First-principles data

Compound  Space group  System  experimental value  Functional  Remark  Result
aluminum scandium oxide (AlScO₃)  P2₁/m, #11  -  AlScO3 (perovskite, Pnma): density 4.28 g/cm³  r²SCAN  -  density 3.723 g/cm3; average nearest-neighbor distance 1.847 Å; a-axis lattice constant 5.385 Å; lattice parameter b 3.571 Å; unit cell dimension c 5.750 Å; conventional-cell β 104.6 deg
VGeSi  I4mm  -  -  PBEsol  without LO-TO splitting  ω_max(Γ) 335 cm⁻¹
ordered AgHg₂BSe₁.₅S₂.₅  P1, #1  -  -  LDA  doubtful: it includes the strain energy of another functional's geometry  ΔH_mix relative to AgHg₂BS₄ (Pmn21) and AgHg₂BSe₄ (Pmn21) -6.041 meV per atom
ordered GaP₀.₇₅As₀.₂₅  R3m, #160  -  -  HSEsol+SOC  -  calculated smallest direct gap 1.953 eV
titanium tin sulfide (Ti₂SnS₆)  P-3m1, #164  -  -  rVV10  without LO-TO splitting  ω_max(Γ) 362 cm⁻¹
Au₂Cu₃ intermetallic  I4/mmm, #139  at 3 GPa  -  LDA  -  softest optical mode frequency at q = 0 (negative if unstable) 97.60 cm⁻¹
W₂Al intermetallic  I4/mmm, #139  -  -  LDA  -  DOS near EF (about ±0.2 eV) 0.709 states/eV per atom; Fermi velocity averaged over the Fermi surface 3.862 10⁵ m/s
ordered In₀.₂Al₀.₈Sb  Imm2, #44  +3% biaxial strain in the (001) plane, other dimensions held  -  r²SCAN  -  E_strained − E_unstrained 19.27 meV per atom; average of the two in-plane principal stresses (tension taken as positive) 3.161 GPa
barium calcium zinc arsenide (BaCaZnAs₂)  Cmc2₁, #36  -  -  MACE-MPA-0+D3(BJ) (machine-learned potential)  -  ΔHf -1.01 eV/atom
Ba₂CoIn intermetallic  R3m, #160  -  -  r²SCAN  -  calculated band gap Eg 0.00 eV
cesium sodium palladium hydride (CsNaPdH₂)  I4mm, #107  +1.5% biaxial strain in the (001) plane  -  HSE06  -  calculated band gap Eg 0.87 eV
strontium palladium platinum oxide (Sr₂PdPtO₆)  P312, #149  -  -  AM05  -  average high-frequency dielectric constant 4.921; direction-averaged n(0) 2.218